amorphous In-Ga-Zn-O (In:Ga:Zn = 4:1:1), O atom (bonded to 1 In and 2 Zn; 2.61 Å from the defect) at an O vacancy holding one H (charge -1; as H on metal; the missing O was bonded to 2 In, 1 Ga and 1 Zn; nearest metals In at 1.7 Å, Ga at 1.8 Å, Zn at 2.3 Å, In at 2.5 Å and Zn at 3.8 Å)
functional: r2SCAN meta-GGA
remark: not checked against measurements; a learned potential made the glass; metals trap two of the electrons, and in HSE06 such forms are almost never as stable as charge +1; without the cell's charged background, about 0.2 eV higher per unit of positive charge; with the core hole its sign may differ
initial-state O 1s binding-energy shift (relative to its element's mean in the defect-free film): -0.84 eV
initial-state O 1s binding-energy shift (relative to the same atom without the defect): -0.10 eV

cubic Ni<sub>3</sub>Si (trinickel silicide) (Pm-3m), Al<sub>i</sub> migration
functional: r2SCAN meta-GGA
Bader charge of Al (in the lowest state): 2.23 e
magnetic moment of Al (in the lowest state): 0 μB
relaxation volume (in the lowest state): 21.9 Å³
shortest Al-Ni distance (in the lowest state): 2.30 Å
shortest Al-Si distance (in the lowest state): 2.60 Å